First-principles data

[r²SCAN+rVV10] AsBa3Na3P2 (P-62m): ab-plane hole mass = 0.96 m0, hole effective mass along [001] = 0.21 m0
[r²SCAN+rVV10] Ba6Hf5S16 (I4/mmm): ab-plane hole mass = 1.0 m0, hole effective mass along [001] = 16 m0
[r²SCAN+rVV10] ErNa3Nd2Te6 (C2/m): hole effective mass along [100] = 0.42 m0, m_h* (∥ b) = 0.42 m0, effective hole mass along the ab-plane normal = 1.9 m0
[r2SCAN] Cu3NbSSe3 (R3m): ab-plane hole mass = 0.85 m0, hole effective mass along [001] = 0.96 m0
[r²SCAN+rVV10] C2H7N7 (Pnma): m_h* (∥ b) = 2.5 m0
[r2SCAN] hexagonal lithium antimonide: ab-plane hole mass = 0.59 m0, hole effective mass along [001] = 1.8 m0
[r2SCAN] silver aluminum sulfide (AgAlS2) (P3m1): ab-plane hole mass = 0.83 m0, hole effective mass along [001] = 1.2 m0
[r2SCAN] LiN2P (P43212): ab-plane hole mass = 1.1 m0, hole effective mass along [001] = 1.2 m0
[r2SCAN] alpha-copper pyrophosphate (C2/c): hole mass 4° off the a-axis = 5.4 m0, hole effective mass at 4 degrees from the direction perpendicular to the ab plane = 36 m0, m_h* (∥ b) = 48 m0
[r²SCAN+rVV10] BaIn2Te4Th (P2/m): m_h* (4° from c) = 0.20 m0, m_h* (∥ b) = 0.30 m0, valence-band hole effective mass at an angle of 4° to the reciprocal axis a* = 0.39 m0
[r2SCAN] AgNa2NbSe4 (I-42m): ab-plane hole mass = 0.54 m0, hole effective mass along [001] = 2.5 m0
[r²SCAN+U] Br5LiU (C2/c): effective hole mass 4° away from the [101] direction = 2.4 m0, m_h* (∥ b) = 17 m0, effective hole mass 5° away from the [10−1] direction = 22 m0